First-principles data

Calculations on monoclinic Ca2Li4MgN6Si2 in C2/m, monoclinic with r2SCAN yield an effective mass of electrons of 0.77 m₀.
Calculations on MgWO3(TeO3) in R3 with r2SCAN+rVV10 shifted to the HSE06 gap yield a lowest photon energy with direct absorption coefficient α_dir ≥ 1 μm⁻¹ of 4.90 eV, a calculated absorption onset energy minus bandgap of 0.49 eV, a lowest photon energy with direct absorption coefficient α_dir ≥ 10 μm⁻¹ of 4.91 eV, an α_dir(589 nm) of 0.00 per μm and a photovoltaic efficiency limit of a 0.5 μm film from direct optical transitions of 0.0 %.
Calculations on monoclinic AgAuBaSiTe4 in C2, monoclinic with r2SCAN+rVV10 yield a modulus of hydrostatic compression of 25.9 GPa.
With r2SCAN, we obtain for monoclinic K5NaO3 in C2/m, monoclinic an effective mass of electrons of 0.43 m₀.
Calculations on AgMgPdF6 in C2/c with HSE06 yield a calculated band gap E_g of 1.7 eV.
Calculations on orthorhombic ordered SrSn0.25Si0.75 in Pmm2, orthorhombic with r2SCAN yield a ρλ figure of merit along the worst transport axis of 169 ×10⁻¹⁶ Ω m².
With r2SCAN, we obtain for ScPd2Zn2 in C2/m (remark: elastically unstable) an elastic stiffness C11 of 148 GPa, an elastic stiffness C12 of 90.6 GPa, an elastic stiffness C13 of 62.2 GPa, an elastic stiffness C22 of 214 GPa, an elastic stiffness C23 of 58.2 GPa and an elastic stiffness C33 of 219 GPa.
With r2SCAN+rVV10, we obtain for tetragonal CsKP2Yb2 in P4mm, tetragonal a Pugh's ratio B/G of 2.64, a compressional wave velocity of 2.77 km/s, a speed of sound (transverse waves) of 1.39 km/s, an average sound velocity of 1.56 km/s, a θ_Debye of 147 K and a theoretical minimum κ_L of 0.31 W/m-K.
With r2SCAN+U, we obtain for orthorhombic Co2O3 in Pbcn, orthorhombic an elastic stiffness C44 of 222 GPa, an elastic stiffness C55 of 149 GPa and an elastic stiffness C66 of 165 GPa.
With r2SCAN, we obtain for monoclinic F5InZn in C2/c, monoclinic a splitting of the top two valence bands of 0.24 eV.
With r2SCAN+U+rVV10 shifted to the HSE06 gap, we obtain for MnN2F4 in C2/m a refractive index n (λ → ∞) of 1.61, an optical permittivity ε_opt of 2.59, a refractive index at 589 nm of 1.64, a birefringence Δn at long wavelengths of 0.212, an optical birefringence at 589 nm of 0.232 and a V_d of 27.
With r2SCAN, we obtain for BaSr(SeO4)2 in R-3 an E_hull of 52 meV/atom, an E_coh of 4.45 eV atom⁻¹ and a density ρ of 4.48 g/cm^3.
Calculations on tetragonal Br2F4IrRb2 in I4/mmm, tetragonal with r2SCAN yield a mean Bader charge on rubidium atoms of 0.90 e, a mean Bader charge on iridium atoms of 1.74 e, a mean Bader charge on bromine atoms of -0.44 e and a mean Bader charge on fluorine atoms of -0.66 e.
With r2SCAN, we obtain for monoclinic F3Nb2O2 in C2/c, monoclinic a band gap pressure coefficient of 1.0 meV/GPa, a calculated volume deformation potential of the band gap a_V of -0.10 eV, a calculated volume deformation potential of the minimum direct band gap of -0.14 eV, a slope of ln(magnetic moment) vs. ln(volume) of 0.01 and a modulus of hydrostatic compression of 103 GPa.
Calculations on triclinic C3H12N12O2 in P-1, triclinic with r2SCAN+rVV10 shifted to the HSE06 gap yield a refractive index n (λ → ∞) of 1.70, an optical permittivity ε_opt of 2.89, a refractive index at 589 nm of 1.74, a birefringence Δn at long wavelengths of 0.248, an optical birefringence at 589 nm of 0.284 and a V_d of 28.
Calculations on Ca6Sn2O in Fm-3m with r2SCAN yield a zz component of the Ca electric-field-gradient tensor in its principal axis system of -2.42 ×10²¹ V/m², a Ca-site field-gradient asymmetry parameter of 0.00, a magnitude of C_Q(Ca) of 2.39 MHz, a highest ν_NQR(Ca) of 0.512 MHz, a zz component of the Sn electric-field-gradient tensor in its principal axis system of 0.00 ×10²¹ V/m² and a zz component of the O electric-field-gradient tensor in its principal axis system of 0.00 ×10²¹ V/m².